- Ni2Ba3LiN3 [Cccm, #66]: r2SCAN meta-GGA formation enthalpy -0.51 eV atom⁻¹
- Fe2Mn2Ni2Zn2Sm4Ba4O21 [P-4m2, #115]: r2SCAN meta-GGA formation enthalpy -2.55 eV atom⁻¹
- TiMnTe2 [R-3m, #166]: r2SCAN+rVV10 formation enthalpy -0.57 eV atom⁻¹
- chalcopyrite BeGeAs2: r2SCAN+rVV10 formation enthalpy -0.24 eV atom⁻¹